{"compound": "monoclinic intermetallic TaNb", "space_group": "P2₁/m, No. 11", "method": "PBEsol", "energy of formation [eV/atom]": 0.0}
{"compound": "orthorhombic titanium tantalum tungsten silicide TiTaW₂Si₂", "space_group": "Fmm2, No. 42", "method": "MACE-MPA-0 (machine-learned potential)", "energy of formation [eV/atom]": -0.5}
{"compound": "tetragonal BeCu₂GeSe₄", "space_group": "I4̄2m, No. 121", "method": "WC", "remark": "doubtful: it includes the strain energy of another functional's geometry", "energy of formation [eV/atom]": -0.4}
{"compound": "half-Heusler ZrRhBi", "method": "MACE-MPA-0+D3(BJ) (machine-learned potential)", "energy of formation [eV/atom]": -0.7}